First-principles data

r2SCAN+rVV10 predicts that monoclinic NaNbOF4 (space group #5) has a crystal density of 3.39 g/cc, an energy relative to the most stable decomposition products of -2 meV atom⁻¹ and a crystal binding energy relative to isolated atoms of 5.31 eV/atom.